Calculated properties

[r2SCAN+U] Ba4CeMn3O32P8 (C2/m, monoclinic): shear modulus = 39 GPa, Young's modulus = 97 GPa
[r²SCAN] Be2GaPN4 (Pc): theoretical band gap = 5.63 eV